DFT-HSE06 gives LaSc₂InN₄ (I4/mmm) a calculated band gap of 1.12 eV.
DFT-r2SCAN predicts that K₆Hg₃O (C2/m) (at p = 3 GPa) has a calculated band gap of 0.00 eV.
WC predicts that BaPdCuSi (R3m) has a calculated band gap of 0.00 eV.
DFT-HSE06 predicts that CsAgAlF₆ (C2) has a calculated band gap of 0.00 eV.
DD-PBE0 gives RbK₂ScCl₆ (R-3) ([11-20] axis strained uniaxially by +1%) a calculated band gap of 8.18 eV.
MS0 gives La₂PtAuZn₄ (Amm2) a calculated band gap of 0.00 eV.
DFT-r2SCAN gives Sn₄PbGeS₂Te₄ (Cm) a calculated band gap of 0.59 eV.
DFT-r2SCAN gives LuSbS (I4/mmm) (on the lattice of LuSbSe) a calculated band gap of 0.00 eV.
HSE06+D3(BJ) predicts that Zr₃S₂Se₂Te₂ (P3m1) has a calculated band gap of 0.00 eV.
r2SCAN+rVV10 predicts that GeSbSe₃ (R3m) has a calculated band gap of 0.00 eV.
r2SCAN0 gives Hf₂ZrS₆ (Cm) ([100] axis strained uniaxially by +1%) a calculated band gap of 2.71 eV.
HSE12s gives Tl4SbBi3 (P-43m) a calculated band gap of 0.00 eV.
r2SCAN0+SOC gives In₂GaPSb₂ (Cm) a calculated band gap of 1.44 eV.
vdW-DF-cx predicts that Y₃NiLi₂Al₃ (P-62m) has a calculated band gap of 0.00 eV.
DFT-HSE06 predicts that CsRbCaI4 (I4mm) has a calculated band gap of 4.65 eV.
RS-DDH gives KRb₃SeTe (R3m) a calculated band gap of 3.56 eV.
DD-r2SCANH predicts that MgMoN2 (P63/mmc) has a calculated band gap of 1.24 eV.
DFT-HSE06 gives AlNbO4 (Pnc2) (+2.4% uniaxial strain along [100], other dimensions held) a calculated band gap of 4.66 eV.
HSE12s predicts that MgSc₂C (R-3m) (keeping the MgSc₂O lattice) has a calculated band gap of 0.00 eV.
DFT-r2SCAN gives MgGa₂GeN₄ (Pmm2) a calculated band gap of 1.42 eV.
HISS+SOC predicts that K2HgPbO4 (P2/m) has a calculated band gap of 2.09 eV.
mBEEF predicts that ScRhGa (P-6m2) has a calculated band gap of 0.00 eV.
DFT-HSE06 predicts that Ga₄SiGe₃O₁₄ (R-3m) has a calculated band gap of 2.80 eV.
DFT-PBEsol gives Cd₂SeTe (P3m1) (remark: doubtful: the gap is so narrow that the bands may be crossed or inverted) a calculated band gap of 0.12 eV.
DFT-HSE06 predicts that TiTaCuC (R3m) has a calculated band gap of 0.00 eV.
OFR2 predicts that HfTi₅Mo₂Ga₄ (C2/m) (+2.4% isotropic strain within the (001) plane) has a calculated band gap of 0.00 eV.
WC gives Cs₂LiAlCl₆ (Fm-3m) a calculated band gap of 3.77 eV.
DD-PBE0 predicts that AlSiP (P3m1) (uniaxial [0001] strain of -4.5%, laterally clamped) has a calculated band gap of 1.18 eV.
B3LYP gives In₄AlSb₅ (Imm2) a calculated band gap of 0.67 eV.
DFT-HSE06 gives wolframite-type InVO4 (P2/c) (-0.75% biaxial strain in the (100) plane) a calculated band gap of 3.09 eV.
DFT-r2SCAN predicts that SrCaAg₂Zn₂Si₄ (C222) has a calculated band gap of 0.00 eV.
WC gives Fr₂AgInCl₆ (Fm-3m) a calculated band gap of 0.94 eV.